According to HSE06, Ba2CoP2O8 (space group P21/c) has a theoretical direct gap Eg^dir of 4.89 eV.
According to HSE06, In5Se5Br (space group Pmn21) has a theoretical direct gap Eg^dir of 1.33 eV and a theoretical band gap with SOC of 1.15 eV.
According to HSE06, ZrRb2CsCl8 (space group P2/m) has a theoretical direct gap Eg^dir of 1.81 eV.
According to HSE06, SnMn2CdCl8 (space group P2/m) has a theoretical direct gap Eg^dir of 3.84 eV and a theoretical band gap with SOC of 3.67 eV.